Computed values

TiSnO [P3m1] / rVV10 / density 5.264 g/cm^3 / avg. NN distance rNN 2.348 Å / cell length a 3.187 Å / unit-cell edge length c 6.549 Å / mean distance between the titanium site and the 3 closest atoms 1.964 Å
Mg2SnSiN4 [I-4, no. 82] / DFT-PBEsol / lowest optical phonon frequency at Γ (imaginary shown as negative) 225.8 cm^-1 / average electronic part of the relative permittivity 5.276 / n_avg (long-wavelength limit, mean over directions) 2.297 / linear birefringence (e-ray index minus o-ray index) 0.090
Ni-Pd-In compound Ni2PdIn [P4/mmm, no. 123] / OFR2 / V/N 13.6 Å³ per atom
hafnium platinum silicide HfPtSi [Pnma, no. 62] / DFT-PBEsol / isotropic shear modulus μ (Hill approximation) 111.5 GPa / Young's modulus (Voigt–Reuss–Hill average) 284.0 GPa / Voigt-Reuss-Hill Poisson ratio ν_VRH 0.274 / polycrystalline longitudinal sound velocity 5.038 km/s / transverse wave speed cT in a polycrystalline solid 2.810 km/s / Debye temperature from elastic constants 371.6 K
Sc2In2Ga3N7 [R3m] / r2SCAN+D3(BJ)-ATM / V/N 10.8 Å³ per atom
Al2Ga2TeSe2S [Pm] / r2SCAN+D3(BJ) / V/N 25.7 Å³ per atom
Bi2O2Te [I4/mmm] / BEEF-vdW / V/N 21.3 Å³ per atom
Sn4PbGeSi2 [I-4] / GFN1-xTB (tight binding) / Debye temperature from elastic constants 190.2 K